{"formula": "Ca2MgS3", "sg": "P-3m1", "xc": "r²SCAN", "electron effective mass [m₀]": 0.45}
{"formula": "AlCa3FO4", "sg": "I4/mcm", "xc": "HSE", "electron effective mass [m₀]": 0.44}
{"formula": "Br4Cs2I2Te", "sg": "I4/mmm", "xc": "HSE", "electron effective mass [m₀]": 0.42}
{"formula": "HgS2Se2Zn3", "sg": "Cmm2", "xc": "LDA", "electron effective mass [m₀]": 0.09}
{"formula": "alpha-KHF2", "sg": "I4/mcm", "xc": "LAK", "electron effective mass [m₀]": 0.56}
{"formula": "La8S9Se3", "sg": "Pm", "xc": "N12", "electron effective mass [m₀]": 0.55}
{"formula": "CaMgRb2Sb2", "sg": "P-4m2", "xc": "r2SCAN+D3(BJ)", "electron effective mass [m₀]": 0.19}
{"formula": "K2LiOCl", "sg": "P4/mmm", "xc": "LDA", "electron effective mass [m₀]": 0.44}
{"formula": "AsMgPPb", "sg": "I212121", "xc": "AK13", "electron effective mass [m₀]": 0.16}
{"formula": "IMgNSr", "sg": "P63mc", "xc": "r²SCAN", "electron effective mass [m₀]": 0.23}
{"formula": "In3Al2P5", "sg": "I-4m2", "xc": "r²SCAN", "electron effective mass [m₀]": 0.22}
{"formula": "AsLi2Rb", "sg": "R-3m", "xc": "WC", "electron effective mass [m₀]": 0.16}